DFT results

- Sn₂Ge₂Te₃Se [Cm]: PET-OMat-S (machine-learned potential) K0 28 GPa
- Be₄SeS₃ [P4̄3m]: PET-OMAD-S (machine-learned potential) atomic volume 14.8 Å3/atom
- Sn₂GeSi₂₁ [Cmm2]: HSE06@PBE (remark: doubtful: the k-points may have missed a band edge, or a crossing of bands) calculated Eg 0.75 eV
- beta-GaS [P6₃/mmc], two-dimensional (2D) nanosheet, 2L: PBE0@PBE calculated smallest valence-to-conduction band gap at the same k-point 3.815 eV [experimental value: bulk GaS (hexagonal, P63/mmc): smallest direct gap 3.05 eV]
- Zr₂Ag, (001)-oriented film, ~12 Å thick: optB86b-vdW WF 3.94 eV
- CdCl₂, two-dimensional (2D) nanosheet: PBE ionization potential 8.04 eV
- TiO₂, (110)-oriented film, thickness of about 12 Å, with substitution of the outermost O by S: r²SCAN (remark: doubtful) mean density of states in a window of roughly ±0.2 eV centred on EF 0.156 states/eV per atom
- Al2NP [P3m1], (11-20) surface, 3.5 Å film: PBEsol mean nearest-neighbor separation 1.911 Å, slab thickness between the outermost nuclei 2.771 Å, minimum distance between any two atoms 1.780 Å
- Hf₂ZrW₃N₆ [P6̄]: PBEsol mean density of states in a window of roughly ±0.4 eV centred on EF 0.120 states/eV per atom
- NaGeNO(1 0 0) slab [Pca2₁], 11.2 Å thick film: PBE ionization potential 5.54 eV
- Mg₂SnSiN₄ [I4̄], neutral Mg(Si) defect, 40-atom simulation cell: PBE total magnetic moment per cell 2 μ_B, largest on-site spin moment 0.113 μ_B
- Ge3Si [P3m1], neutral Ge vacancy (site 2 of 6), 32-atom cell, Ge-rich: r²SCAN (remark: doubtful: it includes the strain energy of another functional's geometry) E_form 2.73 eV
- WZ GaAs(101̄0) slab, 14.0 Å thick film: r²SCAN ionization potential 5.10 eV [experimental value: GaAs (F-43m): ionisation energy 5.5 eV (photoemission threshold)]
- wurtzite ZnS [P6₃mc], Cl(S) defect, 1 of 18 replaced: MACE-MPA-0 (machine-learned potential) energy of substitution -0.01 eV
- chalcopyrite AgAlSe2 [I-42d], Zn substituting for Al, 1 in 8: MACE-MPA-0 (machine-learned potential) energy of substitution 0.81 eV
- rock-salt CaSe [Fm-3m], (001) surface, 14.7 Å film: PBE+D3 surface energy per unit area 0.58 J m-2
- ScInGaAl2N5 [Cm]: LDA (remark: doubtful) hole effective mass (harmonic mean over directions) 1.711 m_e
- hcp Cu [P63/mmc], (0001) surface, 6.3 Å film: vdW-DF-cx WF 4.87 eV [experimental value: Cu (Fm-3m): work function 4.6 eV (approximate value)]
- Ta₃NbO₁₀ [Amm2]: PBE0 calculated largest eigenvalue gap in the neighborhood of the Fermi level 4.972 eV, calculated energy of the lowest unoccupied state relative to the highest occupied state 4.972 eV
- Be₂Cd₂HgTe₅ [R3m]: LDA atomic volume 28.3 Å3/atom
- Sn₃SeS₅ [R3], two-dimensional (2D) nanosheet, 1 layer thick: PBE+D3(BJ) (remark: doubtful) E_vac − E_CBM 5.23 eV
- MoSeTe [Pnma], two-dimensional (2D) nanosheet, 1 layer thick: PBE+D3(BJ) E_f -0.25 eV per atom
- Co₃O₄ [Fd3̄m], C(O) defect, doped with 12.5% carbon: PBE (remark: doubtful: the moment doesn't fit the electron count, so bands are partly filled on this k-mesh) total magnetic moment per cell 5.884 μ_B, largest on-site spin moment 2.407 μ_B
- rutile HfO₂ [P4₂/mnm]: LDA lattice parameter a 4.777 Å, unit-cell edge length c 3.180 Å, crystal density 9.634 g cm⁻³, mean nearest-neighbor separation 2.060 Å, minimum distance between any two atoms 2.060 Å [experimental value: HfO2 (phase not stated): density 10.108 g/cm³ (X-ray diffraction)]
- BiSbTe3 [P2/m]: PBE+D3(BJ) average layer spacing d_avg 10.15 Å
- Y-123 (YBa₂Cu₃O₇): PW91+U mean density of states in a window of roughly ±0.4 eV centred on EF 0.296 states/eV per atom
- Hf₂CO [R3̄m], neutral Oᵢ defect, 28-atom simulation cell: r²SCAN mean density of states in a window of roughly ±0.4 eV centred on EF 0.206 states/eV per atom
- Ti₄GaAlC₂ [P6̄m2], neutral Nᵢ defect, 32-atom supercell, elemental reference states: PBEsol (remark: doubtful: it includes the strain energy of another functional's geometry) E_form -1.32 eV
- InAlP₂(112̄0) slab [P3m1], 6.0 Å thick film: PBEsol mean nearest-neighbor separation 2.388 Å, slab thickness between the outermost nuclei 4.556 Å, minimum distance between any two atoms 2.318 Å
- TeO₂ [P4₃2₁2], neutral V(O) defect, Te-rich case, periodic cell with 24 atoms: PBE+D3 E_form 0.95 eV
- ZrTiO4 [P2/c], (001) surface, 10.2 Å film: HSE06 ionization potential 7.09 eV
- Ga₂Al₃P₃As₂ [R3m]: PBE+D3 (remark: doubtful: it includes the strain energy of another functional's geometry) E_f -0.53 eV per atom